Computed values

gas-phase ion-pair formation e⁻ + Et2O → CH3CHOCH2CH3⁺ + H⁻ + e⁻, parent molecule: diethyl ether | PBE0-D3(BJ)//ωB97X-D3(BJ) (remark: not checked against measurements) | thermochemical threshold at 0 K 9.43 eV
amorphous InGaZnO_x (In/Ga/Zn molar ratio 1/1/2), Zn atom (bonded to 4 O at 1.90 to 2.11 Å), quenched structure 2, no defects | HSE06 on r2SCAN geometries (remark: such values missed their lab check; a learned potential made the glass) | ⁶⁷Zn quadrupole coupling C_Q (eQV_zz/h) 39.4 MHz
the reaction 5 Ni(tmeda)Cl2(g) + 3 AlI3(g) → Ni5Al3(s) + 4 tmeda(g) + 2 C2H2(g) + 2 HCN(g) + 9/2 I2(g) + 10 HCl(g), tmeda: tetramethylethylenediamine | CCSD(T) with measured sublimation enthalpies and rev-vdW-DF2's formation energy of the solid | ΔH(298 K) of reaction 19.98 eV
ferroelectric t-PbZr<sub>0.5</sub>Ti<sub>0.5</sub>O<sub>3</sub>(001) (P4mm) between (001)-oriented copper plates with no voltage across them, 17 cation planes thick, ending in (Zr,Ti)O2, ordered alloy, fcc Cu strained to fit the film, abrupt single-domain model, planes counted from the interface that the polarization points away from | r2SCAN+rVV10 (remark: not checked against measurements) | out-of-plane polar cation–anion displacement in cation layer 7 0.33 angstrom | out-of-plane polar cation–anion displacement in cation layer 8 0.44 angstrom | out-of-plane polar cation–anion displacement in cation layer 9 0.33 angstrom | out-of-plane polar cation–anion displacement in cation layer 10 0.44 angstrom | out-of-plane polar cation–anion displacement in cation layer 11 0.33 angstrom | out-of-plane polar cation–anion displacement in cation layer 12 0.44 angstrom
amorphous InGaZnO_x (In/Ga/Zn molar ratio 1/3/2), O atom (bonded to 1 Ga and 3 Zn; 3.46 Å from the defect) at interstitial H (charge -1; as a hydroxyl; nearest metals Zn at 2.3 Å, Ga at 2.4 Å, Ga at 2.4 Å, In at 2.8 Å and In at 3.2 Å) | DFT-r2SCAN (remark: such values missed their lab check; a learned potential made the glass; metals trap two of the electrons, and in HSE06 such forms are almost never as stable as charge +1; includes a lasting rearrangement of the glass) | C_Q(¹⁷O) -2.64 MHz | EFG asymmetry parameter η 0.33
(-111)-oriented monoclinic HfO<sub>2</sub> after surface hydroxylation (2.3 × 10¹⁴ terminal and 2.3 × 10¹⁴ bridging OH groups/cm²), O atom (in CHO2; bonded to C, and to Hf of the surface; one of 2 alike) of reacted HCOOH (split into CHO2 (on Hf) and H (on O)), surface coverage 0.76 nm⁻² | r2SCAN+rVV10 (remark: other products may be lower) | O–C bond length 1.25 angstrom | d(O–Hf_surf) 2.22 angstrom | Δz above the uppermost heavy atom of the adsorbate-free surface 0.3 angstrom
Cu (space group Fm-3m), He trapped at a vacancy | r2SCAN+rVV10 on rescaled r2SCAN geometries (remark: not checked against measurements) | base-10 logarithm of the number of vacancies per host atom needed to bind half of the helium atoms at 100 °C -36.2 | base-10 logarithm of the number of vacancies per host atom needed to bind half of the helium atoms at 400 °C -19.9 | base-10 logarithm of the number of vacancies per host atom needed to bind half of the helium atoms at 800 °C -12.4
gas-phase dissociation Ir(MeCp)(C2H4) → Ir(C2H4) + MeCp | PBE0-D3(BJ)//ωB97X-D3(BJ) (remark: not checked against measurements) | BDE at 0 K 3.92 eV